{"compound": "SrCu2O2 (strontium copper oxide)", "space_group": "I4_1/amd, tetragonal", "method": "r2SCAN", "electronic contribution to the dielectric constant from r2SCAN": 5.56}
{"compound": "Na5LiSbP", "space_group": "P-6m2, hexagonal", "method": "r2SCAN", "electronic contribution to the dielectric constant from r2SCAN": 6.59}
{"compound": "zircon-type scandium phosphate", "method": "r2SCAN", "electronic contribution to the dielectric constant from r2SCAN": 3.55}
{"compound": "La3Lu4YO12", "space_group": "Pm", "method": "r2SCAN", "electronic contribution to the dielectric constant from r2SCAN": 4.31}